crystal  space group  case  functional  remark  density of states within about 0.4 eV of the Fermi level [states/eV per atom]
Ta₂Pt₉Al  P4/mmm  -  HSE06 hybrid DFT  -  0.470
Au₄InSn₂  Pbam  Pt substitutional on Au (Pt_Au) (next to 2 Au, 2 In and 3 Sn), substitution level 1/16  MS1  doubtful  0.307
HfCuAl₂  P4/mmm  neutral Cu vacancy (V_Cu), 32 atoms/cell  HSE06 hybrid DFT  -  0.288
Zr₅Si₃N  P3̄1m  neutral Zr vacancy (V_Zr) (17-fold site), 54 atoms/cell  HSE06 hybrid DFT  -  0.337
Ta₃B₂  P4/mbm  Cd substitutional on Ta (Cd_Ta) (6-fold site), substitution level 1/24  r2SCAN+D3(BJ)  -  0.296
TiTe₂  R3̄m  neutral Te vacancy (V_Te), 36 atoms/cell  rVV10  doubtful: it relaxed to a cell whose proportions differ from the given one's by over 8%  0.594
HfTiAsP  P6₃mc  Te substitutional on P (Te_P), substitution level 1/8  r2SCAN meta-GGA  -  0.370
Sc₃Ni₈In  P3m1  -  HSEsol  -  0.453